First-principles data

According to r2SCAN, chalcopyrite cadmium tin arsenide (uniaxial strain ∥ [110]: +3%) has a lowest optical phonon at the zone centre (negative if imaginary) of 45.13 cm⁻¹.
At the r2SCAN level, GeSiC (space group Imm2, no. 44) (uniaxial strain ∥ [100]: -3%) shows a lowest optical phonon at the zone centre (negative if imaginary) of 131.6 cm⁻¹.